Calculated properties

Crystal  Symmetry  Theory  Result
AgPd2Br6  C2/c  r2SCAN+rVV10  electric field gradient Vzz at Ag 6.39 ×10²¹ V/m²; quadrupole asymmetry parameter for silver 0.09
CaY2Se3  P-3m1  DFT (r2SCAN)  electric field gradient Vzz at Ca -0.07 ×10²¹ V/m²; quadrupole asymmetry parameter for calcium 0.00; abs(CQ) for Ca 0.070 MHz; highest pure quadrupole resonance frequency of calcium 0.015 MHz; electric field gradient Vzz at Y 0.06 ×10²¹ V/m²; quadrupole asymmetry parameter for yttrium 0.00
Mg5YLa4  P4/mmm, No. 123  DFT (r2SCAN)  electric field gradient Vzz at Y 2.08 ×10²¹ V/m²; quadrupole asymmetry parameter for yttrium 0.00
ReRaO4  I4_1/a, No. 88  DFT (r2SCAN)  electric field gradient Vzz at Ra -8.57 ×10²¹ V/m²; quadrupole asymmetry parameter for radium 0.02; electric field gradient Vzz at Re 8.34 ×10²¹ V/m²; quadrupole asymmetry parameter for rhenium 0.02; abs(CQ) for Re 391 MHz; highest pure quadrupole resonance frequency of rhenium 117 MHz
C8H10Cl2O2Ru  P-1, No. 2  r2SCAN+rVV10  electric field gradient Vzz at Ru 8.24 ×10²¹ V/m²; quadrupole asymmetry parameter for ruthenium 0.56; abs(CQ) for Ru 91.6 MHz; highest pure quadrupole resonance frequency of ruthenium 26.1 MHz
aluminum phosphate  I-4, No. 82  DFT (r2SCAN)  electric field gradient Vzz at O 10.4 ×10²¹ V/m²; quadrupole asymmetry parameter for oxygen 0.13; abs(CQ) for O 6.47 MHz; highest pure quadrupole resonance frequency of oxygen 1.93 MHz
Rh6NbZr  P6_3/mmc, No. 194  DFT (r2SCAN)  electric field gradient Vzz at Zr -0.71 ×10²¹ V/m²; quadrupole asymmetry parameter for zirconium 0.00; abs(CQ) for Zr 3.02 MHz; highest pure quadrupole resonance frequency of zirconium 0.905 MHz; electric field gradient Vzz at Nb -2.79 ×10²¹ V/m²; quadrupole asymmetry parameter for niobium 0.00
CdNa3SbSe4  P2_1/c, No. 14  r2SCAN+rVV10  electric field gradient Vzz at Cd 1.34 ×10²¹ V/m²; quadrupole asymmetry parameter for cadmium 0.14; electric field gradient Vzz at Sb -24.0 ×10²¹ V/m²; quadrupole asymmetry parameter for antimony 0.09; abs(CQ) for Sb 315 MHz; highest pure quadrupole resonance frequency of antimony 94.4 MHz
PbRb2Cl4  Pbam, No. 55  r2SCAN+rVV10  electric field gradient Vzz at Rb -2.68 ×10²¹ V/m²; quadrupole asymmetry parameter for rubidium 0.94; abs(CQ) for Rb 8.65 MHz; highest pure quadrupole resonance frequency of rubidium 4.92 MHz; electric field gradient Vzz at Pb -14.5 ×10²¹ V/m²; quadrupole asymmetry parameter for lead 0.82
BaMnP2O8  P-3, No. 147  r2SCAN+U  electric field gradient Vzz at Ba 8.87 ×10²¹ V/m²; quadrupole asymmetry parameter for barium 0.00; abs(CQ) for Ba 50.6 MHz; highest pure quadrupole resonance frequency of barium 25.3 MHz; electric field gradient Vzz at Mn -0.96 ×10²¹ V/m²; quadrupole asymmetry parameter for manganese 0.00
SnNa2KF8  P2/m, No. 10  DFT (r2SCAN)  electric field gradient Vzz at K -2.05 ×10²¹ V/m²; quadrupole asymmetry parameter for potassium 0.49; abs(CQ) for K 2.99 MHz; highest pure quadrupole resonance frequency of potassium 1.56 MHz; electric field gradient Vzz at Na 1.05 ×10²¹ V/m²; quadrupole asymmetry parameter for sodium 0.14
HfNiRu2B  P4/mmm  DFT (r2SCAN)  electric field gradient Vzz at B 0.17 ×10²¹ V/m²; quadrupole asymmetry parameter for boron 0.00; abs(CQ) for B 0.167 MHz; highest pure quadrupole resonance frequency of boron 0.083 MHz